First-principles data

HoNi3B2 [P6/mmm] / PBEsol+SOC (remark: not the ground state) / magnetic moment: 0.60 μB per atom
rhombohedral Bi₂Sb₂Te₃ [R3̄m] / DFT (LDA) / ΔE_f: -0.09 eV per atom
orthorhombic WVKO₆ [Ima2] / DFT (r2SCAN) / magnetic moment: 0.00 μB per atom
Tl2MoBr5I [I4mm] / DFT (r2SCAN) / ρ: 5.760 g/cc / mean nearest-neighbour distance: 2.790 angstrom / a: 7.265 angstrom / unit-cell parameter c: 11.27 angstrom / Tl-site bond length averaged over the 12 nearest neighbours: 3.766 angstrom
monoclinic MoWSSe₃ [Pm] / mBJ (remark: doubtful) / electron band mass: 0.71 m0
hexagonal Ba₅As₃ [P6₃/mcm], +3% biaxial strain in the (0001) plane / DFT (r2SCAN) (remark: doubtful) / elastic strain energy: 14.51 meV atom⁻¹
tetragonal Cs₂GeCl₂At₂ [I4/mmm] / AM05 / computed E_g: 1.58 eV
monoclinic SnMg₂O₃ [P2/m] / DFT (r2SCAN) / ΔE_f: -2.04 eV per atom
cubic SnTa₃ [Pm3̄n], at 6 GPa / hybrid DFT (HSE06) / computed E_g: 0.00 eV [experiment: SnTa3 (A15, Pm-3n) at ambient pressure: band gap = 0 eV (a metal, no gap)]
thortveitite-type V₂Zn₂O₇, -1.5% biaxial strain in the (001) plane / hybrid DFT (HSE06) / a: 6.831 angstrom / b-axis length: 8.284 angstrom / unit-cell parameter c: 5.032 angstrom / ρ: 4.206 g/cc / mean nearest-neighbour distance: 1.748 angstrom / minimum distance from Zn to its nearest neighbors: 1.994 angstrom
orthorhombic HgGeTe [Pmn2₁] / DFT-PBEsol / volume: 28.4 Å3/atom
tetragonal Ni₂Ba₃O₆ [I4/mmm], -0.8% biaxial strain in the (100) plane / DFT (r2SCAN) / magnetic moment: 0.18 μB per atom
orthorhombic TaTlF₈ [Amm2] / SCAN (remark: doubtful: it includes the strain energy of another functional's geometry) / ΔE_f: -2.77 eV per atom
PbZrO3 [Amm2], -1.5% uniaxial strain along [001] / r2SCAN+SOC / electron band mass: 0.38 m0
Ta2Mo3 [I4/mmm] / DFT (r2SCAN) / elastic modulus C33: 425.8 GPa / elastic modulus C44: 77.69 GPa / Poisson's ratio (Hill): 0.324 / v_L (polycrystal): 5.370 km s⁻¹ / polycrystalline shear wave velocity: 2.741 km s⁻¹ / Debye temperature from elastic constants: 359.7 K
cubic Ag₃Li [Pm3̄m], on the lattice of PtAg3 / MS-PBEl / computed E_g: 0.00 eV
rhombohedral BiIn₂Cu [R3m] / SevenNet-0 (machine-learned potential) / ΔE_f: 0.06 eV per atom
rhombohedral Al₅Co₂Ru₃ [R3̄m] / PET-OMat-S (machine-learned potential) / G_Hill: 105.4 GPa / Young's modulus (Voigt–Reuss–Hill average): 266.0 GPa / elastic modulus C11: 333.8 GPa / elastic modulus C12: 116.7 GPa / elastic modulus C13: 106.4 GPa / elastic modulus C33: 346.0 GPa
hexagonal GaAgTi [P6₃/mmc], +1.5% biaxial strain in the (0001) plane / SevenNet-0 (machine-learned potential) / volume: 17.1 Å3/atom
NaCl-type InAs, at 1 GPa / DFT (r2SCAN) / elastic modulus C44: 22.61 GPa / Poisson's ratio (Hill): 0.307 / v_L (polycrystal): 4.199 km s⁻¹ / polycrystalline shear wave velocity: 2.216 km s⁻¹ / Debye temperature from elastic constants: 260.6 K [experiment: InAs (F-43m) at ambient pressure: Poisson's ratio = 0.3, longitudinal speed of sound = 4.35 km/s, transverse speed of sound = 2.35 km/s; InAs (zincblende, F-43m) at ambient pressure: Debye temperature = 251 K (0 K, from elastic constants)]
cubic BiInHf₆ [Pm3̄] / DFT-PBEsol (remark: without LO-TO splitting) / highest Γ-point phonon frequency: 203 1/cm
monoclinic Cr₆CSe₂ [C2/m], on the lattice of Ti6CSe2 / hybrid DFT (HSE06) (remark: doubtful) / largest local magnetic moment (spin contribution): 3.522 μ_B
Mo2S2SeTe, sheet / hybrid DFT (HSE06) / computed E_g: 1.80 eV
face-centered cubic Rn / DFT (LDA) / electron band mass: 0.36 m0
hexagonal Ni₆PtGe [P6̄m2], spins ferromagnetic / DFT-PBEsol / a: 5.025 angstrom / unit-cell parameter c: 4.140 angstrom / ρ: 11.37 g/cc / mean nearest-neighbour distance: 2.488 angstrom
tetragonal NbS [P4/nmm] / DFT (r2SCAN) / DOS within ~0.2 eV of E_F: 0.647 states/eV per atom / G_Hill: 60.40 GPa / Young's modulus (Voigt–Reuss–Hill average): 154.5 GPa / elastic modulus C11: 253.1 GPa / elastic modulus C12: 113.0 GPa / elastic modulus C13: 77.94 GPa
monoclinic Sn₂CdPbTe₄ [P2/m] / hybrid DFT (HSE06) / ΔE_f: -0.33 eV per atom
trigonal ZnCd₃SeTe₃ [P3m1] / DFT (r2SCAN) / volume: 31.7 Å3/atom
trigonal In₂Ag₃ [P3̄m1] / LAK / DOS within ~0.2 eV of E_F: 0.250 states/eV per atom
cubic PtBaGe [P2₁3], -1% biaxial strain in the (001) plane / DFT (r2SCAN) / computed E_g: 0.00 eV
orthorhombic AlRu₂B₂ [Cmmm], on the lattice of Fe2AlB2 / TM / DOS within ~0.2 eV of E_F: 0.508 states/eV per atom
cubic Fe₃As [Pm3̄m] / r2SCAN+SOC / DOS within ~0.2 eV of E_F: 0.390 states/eV per atom / largest local magnetic moment (spin contribution): 2.875 μ_B / largest magnitude of the atomic orbital moment μ_L: 0.054 μ_B